Formula, Symmetry, System, Functional, Remark, Lattice thermal conductivity κL at 300 K including only the force-constant perturbation of the defect [W/m-K]
4H-silicon carbide, "P6_3mc, hexagonal", "point defect Co_Si, 4H, Si(h) site, charge state -2, 3 unpaired electrons, free-carrier scattering neglected, defect concentration 1×10²⁰ cm⁻³, directionally averaged", r2SCAN + T-matrix and Boltzmann transport, this method missed its lab check on dopants that give free carriers; the defect's scattering is probably a little low; leaves out scattering by the defect's spin or reorientation, 298